When Ba$_{5}$SeS$_{4}$ (space group No. 71) is calculated with r2SCAN+rVV10, the Pugh's ductility index (B/G) is 1.75, the longitudinal elastic wave velocity (v$_{l}$) is 4.23 km/s, the shear wave velocity is 2.41 km/s, the average elastic wave velocity v$_{m}$ is 2.68 km/s, the Debye temp. is 248 K and the κ$_{ph}$,min is 0.49 W/mK.